First-principles data

When a 5-atom W cluster on Pt(111) (unreacted with the surface) is calculated with r2SCAN+rVV10 (remark: this method missed its lab check; rests on an intact structure that is metastable against reacting with the surface; the program warned about an electronic state), the energy of the heaped or upright form less the flat-lying form is 0.33 eV. When 4-atom Pd cluster on the Mo(110) surface (no reaction with the surface) is calculated with GGA-PBEsol (remark: the same calculation in r2SCAN+rVV10 missed its lab check), the energy of the heaped or upright form less the flat-lying form is 1.99 eV. We ran GGA-PBEsol on 3-atom Cu cluster on the Rh(111) surface (no reaction with the surface) (remark: the same calculation in r2SCAN+rVV10 missed its lab check) and found that its energy of the heaped or upright form less the flat-lying form is 1.50 eV. When 5-atom Ir cluster on the Cu(100) surface (no reaction with the surface) is calculated with RPBE (remark: the same calculation in r2SCAN+rVV10 missed its lab check; a larger cell may hold a lower, longer shape), the energy of the heaped or upright form less the flat-lying form is 0.42 eV.